K2MoO3S (P-1), Se substituting for S, 1 in 4 by OFR2 (remark: doubtful: it includes the strain energy of another functional's geometry) => energy of substitution 0.41 eV
Cd<sub>6</sub>S<sub>5</sub>Se (R3, No. 146), gallium substitutional on cadmium (Ga<sub>Cd</sub>) (site 1 of 4), 1 out of 12 by DFT (PBEsol) => calculated largest gap near E<sub>F</sub> 0.772 eV, calculated energy of the lowest unoccupied state relative to the highest occupied state 0.000 eV
Pt5Te (C2/m) by DFT (PBEsol) => average distance from Pt to its 12 nearest neighbors 2.834 Å
cubic spinel CdIn<sub>2</sub>O<sub>4</sub>, neutral zinc in an interstitial position (Zn<sub>i</sub>), 28-site supercell, all Δμ = 0 relative to the elemental phases by optB86b-vdW (remark: doubtful) => formation enthalpy 2.18 eV
Zr<sub>4</sub>TaN<sub>4</sub> (I4/m, No. 87) by r2SCAN+SOC => E<sub>f</sub> -1.67 eV atom⁻¹
GeSeTe (P3m1), sheet, 2 layers by r2SCAN+D3(BJ) => DOS near E<sub>F</sub> (about ±0.2 eV) 0.505 states/eV per atom
Sc<sub>5</sub>Co<sub>2</sub>In<sub>4</sub> (Pbam, No. 55), (100) facet, 3.7 Å thick by hybrid DFT (HSE06) => calculated VBM–CBM gap 0.00 eV
WMoGe<sub>4</sub> (Cmmm, No. 65) by r2SCAN+SOC => DOS near E<sub>F</sub> (about ±0.4 eV) 0.210 states/eV per atom